DFT results

Calculations on Li substituting for Ti in TiAu4 in C2/m (1 in 6) with LDA yield a mean density of states in a window of roughly ±0.4 eV centred on EF of 0.416 states/eV per atom.
With optB86b-vdW, we obtain for tellurium on a lattice site (Te_Sn) in α-tin (on 1 of 32 sublattice sites) (remark: doubtful) a mean density of states in a window of roughly ±0.4 eV centred on EF of 0.243 states/eV per atom.
With GFN1-xTB (tight binding), we obtain for monoclinic Mo3NbS7Se in Pm, No. 6 (remark: doubtful: it relaxed to a cell whose proportions differ from the given one's by over 8%) a mean density of states in a window of roughly ±0.4 eV centred on EF of 0.400 states/eV per atom.
With r2SCAN+rVV10, we obtain for tetragonal Al5CoTa in P4/mmm, No. 123 a mean density of states in a window of roughly ±0.4 eV centred on EF of 0.434 states/eV per atom.
With HSE06, we obtain for a neutral titanium vacancy (V_Ti) (6-fold site) in rhombohedral Ti4C3Bi in R-3m, No. 166 (32-site supercell) a mean density of states in a window of roughly ±0.4 eV centred on EF of 0.386 states/eV per atom.
Calculations on a neutral Ti vacancy (15-fold site) in Ti6Ni7 in R-3m (52-atom cell) with r2SCAN yield a mean density of states in a window of roughly ±0.4 eV centred on EF of 1.028 states/eV per atom.
Calculations on a nitrogen atom occupying a carbon lattice site (N_C) (next to 3 Ge and 1 Si) in monoclinic Ge3SiC in Cm, No. 8 (on 1 of 6 sublattice sites) with r2SCAN yield a mean density of states in a window of roughly ±0.4 eV centred on EF of 0.100 states/eV per atom.
With HSEsol, we obtain for a phosphorus atom occupying a nitrogen lattice site (P_N) in tetragonal In2Sr4N in I4_1/amd, No. 141 (on 1 of 4 sublattice sites) a mean density of states in a window of roughly ±0.4 eV centred on EF of 0.387 states/eV per atom.
With PBEsol, we obtain for a sodium atom occupying a platinum lattice site (Na_Pt) (site 1 of 2) in Ni3Ti-type Pt3Ti (Na doping level: 8.33%) (remark: doubtful: the average over energy may be far from the value at the Fermi level itself, and can even change the other way) a mean density of states in a window of roughly ±0.4 eV centred on EF of 0.541 states/eV per atom.
Calculations on Hf2Mo3Ge4 in P21/c with vdW-DF2 yield a mean density of states in a window of roughly ±0.4 eV centred on EF of 0.643 states/eV per atom.
With BEEF-vdW, we obtain for W2B in I4/mcm a mean density of states in a window of roughly ±0.4 eV centred on EF of 0.542 states/eV per atom.
Calculations on a chromium atom occupying a cobalt lattice site (Cr_Co) in fluorite-type cobalt disilicide (on 1 of 8 sublattice sites) with HSEsol yield a mean density of states in a window of roughly ±0.4 eV centred on EF of 0.223 states/eV per atom.
With r2SCAN, we obtain for a neutral Ti-on-Ni antisite (13-fold site) in Ti3Co4Ni2Al3 in P4mm (48-atom cell) a mean density of states in a window of roughly ±0.4 eV centred on EF of 0.621 states/eV per atom and a spin polarization ratio near the Fermi energy of 14.71 %.
With LDA, we obtain for orthorhombic SnIn8Ca2 in Cmmm, No. 65 a mean density of states in a window of roughly ±0.4 eV centred on EF of 0.500 states/eV per atom.
Calculations on an arsenic atom occupying a silicon lattice site (As_Si) in tetragonal NiIr3Si2 in P-4m2, No. 115 (on 1 of 8 sublattice sites) with r2SCAN yield a mean density of states in a window of roughly ±0.4 eV centred on EF of 0.537 states/eV per atom.
Calculations on a neutral nickel vacancy (V_Ni) in cubic InZnNiTi in F-43m, No. 216 (32-site supercell) with PBEsol yield a mean density of states in a window of roughly ±0.4 eV centred on EF of 0.582 states/eV per atom.
With HSE06, we obtain for BaPd2Cd in Pmmn a mean density of states in a window of roughly ±0.4 eV centred on EF of 0.328 states/eV per atom.
Calculations on a neutral Ta vacancy in Ta4CoSi in I422 (24-atom cell) with MGGAC yield a mean density of states in a window of roughly ±0.4 eV centred on EF of 0.795 states/eV per atom.
Calculations on a boron atom occupying a carbon lattice site (B_C) (next to 6 Hf) in rhombohedral Al2Ti3Hf2C3 in R3m, No. 160 (on 1 of 12 sublattice sites) with r2SCAN yield a mean density of states in a window of roughly ±0.4 eV centred on EF of 0.321 states/eV per atom.
With PBEsol, we obtain for tetragonal CdZnLa4As8 in I-42m, No. 121 a mean density of states in a window of roughly ±0.4 eV centred on EF of 0.262 states/eV per atom.
Calculations on tetragonal Al2CoHf in P4/mmm, No. 123 with r2SCAN+rVV10 yield a mean density of states in a window of roughly ±0.4 eV centred on EF of 0.508 states/eV per atom, a spin polarization ratio near the Fermi energy of -14.44 % and a maximum site-projected spin moment of 0.855 Bohr magnetons.
Calculations on Zr8In2C3N3 in P-3m1 with HISS yield a mean density of states in a window of roughly ±0.4 eV centred on EF of 0.202 states/eV per atom.
Calculations on a vanadium atom occupying a chromium lattice site (site 3 of 3) in rhombohedral Cr7Mo in R-3m, No. 166 (on 1 of 28 sublattice sites) with r2SCAN+rVV10 yield a mean density of states in a window of roughly ±0.4 eV centred on EF of 0.670 states/eV per atom.
With BLYP, we obtain for a neutral La vacancy (site 1 of 3) in La7Ir3 in P63mc (40-atom cell) a mean density of states in a window of roughly ±0.4 eV centred on EF of 1.086 states/eV per atom.